First-principles data

1. ordered MgTe0.5S0.5 (space group Pnma): DFT (r2SCAN) ΔH_f -1.29 eV/atom
2. V5PtZn2 (space group P-4m2): DFT (r2SCAN) ΔH_f -0.21 eV/atom
3. Ni4IrCu9Ga2 (space group Cmmm): r2SCAN+rVV10 ΔH_f -0.06 eV/atom
4. SiAs2O5 (space group Cmc2_1): DFT (r2SCAN) ΔH_f -1.88 eV/atom
5. copper metasilicate (CuSiO3) (space group P2/m): r2SCAN+U ΔH_f -2.15 eV/atom
6. H-LaBO3 (space group P21/m): DFT (r2SCAN) ΔH_f -3.33 eV/atom
7. Sr2Sc7Hf2In3C2O2N (space group P4mm): DFT (r2SCAN) ΔH_f -1.34 eV/atom
8. AcSBr (space group Pbca): r2SCAN+rVV10 ΔH_f -2.49 eV/atom
9. selenium dioxide (SeO2) (space group I4/m): r2SCAN+rVV10 ΔH_f -0.67 eV/atom; vs measured: SeO2 (tetragonal, P42/mbc): formation enthalpy = -225.1 kJ/mol (298 K)
10. Ca8In2O11 (space group P1), spin polarization neglected: DFT (r2SCAN) ΔH_f -2.85 eV/atom
11. Ba2Sc2SnSb (space group P4/nmm): r2SCAN+rVV10 ΔH_f -0.85 eV/atom
12. α-cesium molybdate (space group Pnma): r2SCAN+U+rVV10 ΔH_f -2.20 eV/atom; vs measured: formation enthalpy = -1514.6 kJ/mol
13. ZrRuB (space group Pmma): DFT (r2SCAN) ΔH_f -0.77 eV/atom
14. YSbCl3 (space group P-3): r2SCAN+rVV10 ΔH_f -2.11 eV/atom
15. Hf4Co2N (space group Fd-3m): DFT (r2SCAN) ΔH_f -0.79 eV/atom
16. RbSr2GdSn12O16 (space group P3): r2SCANh ΔH_f -1.77 eV/atom
17. TaOsIr2 (space group Cmcm): DFT (r2SCAN) ΔH_f -0.55 eV/atom
18. Pb5Ti4O13 (space group Pmmn): r2SCAN+rVV10 ΔH_f -2.48 eV/atom
19. Li5Nb8O16 (space group P-3m1): DFT (r2SCAN) ΔH_f -2.58 eV/atom
20. BaSrC3 (space group P2_1/m): DFT (r2SCAN) ΔH_f -0.13 eV/atom
21. cesium monoantimonide (CsSb) (space group P2_12_12_1): r2SCAN+rVV10 ΔH_f -0.62 eV/atom
22. BaLa9Al2N8 (space group P4mm): DFT (r2SCAN) ΔH_f -1.29 eV/atom
23. Mg2V5B12 (space group R-3m): DFT (PBEsol) ΔH_f -0.64 eV/atom
24. Cs4HfIn4SiP8 (space group I222): r2SCAN+rVV10 ΔH_f -0.59 eV/atom
25. lithium bismuthate (LiBiO3) (space group R3c): DFT (r2SCAN) ΔH_f -1.33 eV/atom
26. Al3BO6 (space group Pnma): DFT (r2SCAN) ΔH_f -3.13 eV/atom
27. SrY4Si3O13 (space group P-3): DFT (r2SCAN) ΔH_f -3.57 eV/atom
28. MgNi2O3(O2) (space group Cmcm): DFT (r2SCAN) ΔH_f -1.21 eV/atom
29. La4Ge3 (space group I-43d): r2SCAN+rVV10 ΔH_f -0.98 eV/atom
30. HgIF (space group P2_1/m): HSE06+D3 ΔH_f -0.91 eV/atom
31. Cr2P (space group P21/m), no spin: DFT (r2SCAN) ΔH_f -0.16 eV/atom
32. SrO2 (space group C2/c): DFT (r2SCAN) ΔH_f -2.10 eV/atom; vs measured: SrO2 (I4/mmm): formation enthalpy = -640 kJ/mol (298 K)